N_O near the SiO₂/Al₀.₂₅Ga₀.₇₅N polar-face interfaces (5.5 Å into the amorphous SiO2 from interface 2, the N face, (000-1), of Al0.25Ga0.75N against SiO2, at a site bonded to 2 Si) was studied in HSE (remark: one site in one model; this method missed its lab check), where its Et − Ev (+1/0), Al₀.₂₅Ga₀.₇₅N equals 2.49 eV, its EC − Et (+1/0, Al₀.₂₅Ga₀.₇₅N) equals 1.23 eV, its (+1/0) charge transition level above the a-SiO₂ VBM equals 3.32 eV and its depth of the (+1/0) defect level below the conduction band edge of amorphous SiO₂ equals 4.15 eV.